{"compound": "the 180° domain wall on (100) in polar orthorhombic (Pca21) HfO2", "system": "with the tetragonal pattern kept and the polar layers in register, strained across the polar axis by 0% along a and +1.5% along b", "method": "r²SCAN+rVV10", "mean bond length of Hf (inside a domain) [Å]": 2.150, "mean bond length of Hf (at the wall) [Å]": 2.145, "mean bond length of Hf (at the moving wall's transition state) [Å]": 2.157}